First-principles data

Ba3Zr2O6 [I4/mmm], neutral Ba vacancy (8-fold site), 33-atom cell, from the pure elements
functional: GGA-PBEsol
E_f: 2.29 eV

Ge₃Si [Cmcm], neutral copper interstitial (Cuᵢ), supercell of 32 atoms, under germanium-rich conditions
functional: HSE
remark: doubtful: it includes the strain energy of another functional's geometry
E_f: 1.96 eV